Computed values

According to PET-MAD-S 1.6 (machine-learned potential), monoclinic ordered Ba0.5Sr0.5AgAuSnSe4 [#3] ((001)-plane biaxial strain: +2%, cell clamped out of plane) has an energy relative to the unstrained cell of 5.493 meV/atom and a mean in-plane stress, positive in tension of 1.503 GPa. At the HSE level, monoclinic K6H4ClF [#12] shows a mean electron mass of 0.54 m_e. At the PET-OMat-S (machine-learned potential) level, rhombohedral TiCoY2O6 [#148] shows a volume of 12 Å³/atom. At the PET-OMAD-S (machine-learned potential) level, trigonal HfSc2N3 [#164] shows a bulk modulus of 212 GPa. At the MGGAC level, orthorhombic SnIn2Cu6Sb [#25] (at the lattice parameters of Ni6In2SnSb) shows a density of states within about 0.2 eV of the Fermi level of 0.262 states/eV per atom. At the HSE06+D3(BJ) level, trigonal TaZrSTe3 [#156] ((0001)-plane biaxial strain: +3%, cell clamped out of plane) shows a theoretical band gap of 0.0 eV. At the HSE level, RbKCu2F6 [I422] (at 4 GPa) (remark: doubtful) shows a net moment of 0.2 μB/atom. According to r²SCAN, monoclinic AlIn5P4Sb2 [#8] (under uniaxial strain of +1% in the [010] direction) has an energy relative to the unstrained cell of 0.708 meV/atom and a uniaxial stress, positive in tension of 0.825 GPa. According to DFT-LDA, orthorhombic MgCd2S2Se [#44] (remark: doubtful: it includes the strain energy of another functional's geometry) has an energy of formation of -0.9 eV/atom. At the GGA-PBEsol level, KInO2 [R-3m] (on the lattice of AgInO2) shows a mean distance to the nearest neighbour of 2.139 Å and a mean distance from the K site to its 2 nearest neighbours of 2.172 Å. At the r2SCANh level, tetragonal SrTe3 [#113] (under 0.5 GPa) shows a theoretical band gap of 1.3 eV. At the PET-OMat-S (machine-learned potential) level, MnNi6Zn [P-6m2] shows an energy of formation of -0.1 eV/atom. According to DFT-LDA, Mo2Al3 [I4/mmm] (at 6 GPa) has a density of states within about 0.2 eV of the Fermi level of 0.533 states/eV per atom. According to evGW0@PBEsol, orthorhombic C2Cl4N3P [#63] has a theoretical smallest direct gap of 6.357 eV. At the r²SCAN level, orthorhombic Co2Pt3Mo3 [#25] (shear strain of +3% between the [001] and [100] directions) shows a net moment of 0.4 μB/atom. At the TPSSh level, Rb4CdZnSn2 [C2/m] shows a theoretical band gap of 0.7 eV. At the r²SCAN level, orthorhombic ordered HfSTe0.5Se0.5 [#44] shows a density of states within about 0.4 eV of the Fermi level of 0.067 states/eV per atom. At the HSE06+D3 level, orthorhombic VNO2Cl6 [#65] shows a theoretical band gap of 1.8 eV. According to SevenNet-l3i5+D3(BJ) (machine-learned potential), C20H10I8O4 [P-1] has a lowest optical phonon at the zone centre (negative if imaginary) of 15.47 cm⁻¹. At the GFN1-xTB (tight binding) level, orthorhombic SiGe11 [#21] shows a shear modulus (Hill average) of 34.10 GPa, a Young's modulus (Hill average) of 87.83 GPa, a Poisson's ratio (Hill average) of 0.288, a Vickers hardness (empirical estimate) of 5.149 GPa, a longitudinal speed of sound in a polycrystal of 4.915 km/s and a transverse speed of sound in a polycrystal of 2.683 km/s. At the HISS level, orthorhombic NiLu2O4 [#69] shows a highest zone-centre vibration of the computed cell of 894.2 cm⁻¹ and a largest spin moment on one atom of 1.658 μB. At the r2SCAN+rVV10 level, monoclinic Pt2HfNbS8 [#12] shows a density of 6.368 g/cm³, a mean distance to the nearest neighbour of 2.440 Å, a lattice constant a of 23.12 Å, a lattice constant b of 3.513 Å, a lattice constant c of 6.106 Å and a β of the conventional cell of 105.2 °. At the HSE level, monoclinic CoPSe [#14] shows a theoretical smallest direct gap of 1.548 eV. At the r²SCAN level, rhombohedral ordered Sr0.5Ca0.5SO4 [#148] shows an elastic constant C13 of 42.81 GPa, an elastic constant C33 of 72.76 GPa, an elastic constant C44 of 42.20 GPa, a Poisson's ratio (Hill average) of 0.292, a longitudinal speed of sound in a polycrystal of 5.336 km/s and a transverse speed of sound in a polycrystal of 2.889 km/s.